Calculated properties

AgAlCu (space group I4mm, #107) by r2SCAN+D3(BJ) -> DOS near EF (about ±0.2 eV) 0.213 states/eV per atom, average vF 11.49 10⁵ m/s
BiCa (space group P4/mmm, #123), (1 1 0) face, film 13.1 angstroms in thickness by GGA-PBEsol -> E_vac − EF 3.58 eV
AtBrMg (space group C2/m, #12) by LDA -> ΔEf -1.39 eV/atom
ordered CaGa0.5Al0.5 (space group Cmcm, #63), neutral Al vacancy defect, 32-site supercell, all Δμ = 0 relative to the elemental phases by GGA-PBEsol -> defect formation enthalpy ΔHf 1.33 eV
In2Ga2Al3Sb7 (space group Imm2) by HSE -> calculated maximum gap around the Fermi energy 1.124 eV, calculated HOMO-LUMO gap 1.124 eV
Ba2Ge4PdPt3 (space group P-4m2, #115) by r²SCAN -> lattice constant a 4.530 angstrom, c lattice constant 10.18 angstrom
GaMg6Sn (space group P4/mmm, #123), Al replacing Sn, site fraction 1/8 by LDA (remark: doubtful: it includes the strain energy of another functional's geometry) -> energy of substitution 0.48 eV
T-yttrium orthoniobate, Te replacing Nb, 25% Te doping by r2SCAN+rVV10 -> total magnetic moment per cell 1 Bohr magnetons
BiHg14Se9Te6 (space group Cm, #8) by r²SCAN -> lattice constant a 7.848 angstrom, b-axis lattice constant 22.53 angstrom, c lattice constant 11.04 angstrom
InSn (space group P-6m2), (11-20) surface, 9.7 Å film by LDA -> E_vac − EF 4.02 eV
BaCuLaTe3 (space group Pnma, #62), Se replacing Te (site 2 of 3), 8.33% Se doping by GW (G0W0@r2SCAN) -> calculated maximum gap around the Fermi energy 1.339 eV, calculated HOMO-LUMO gap 1.339 eV
Nb3Ti4 (space group I4/mmm, #139), (1 1 0) face, film 11.5 angstroms in thickness by r²SCAN -> mean nearest-neighbour distance 2.714 angstrom, film thickness measured between the outermost atomic centers 9.348 angstrom, smallest interatomic separation 2.689 angstrom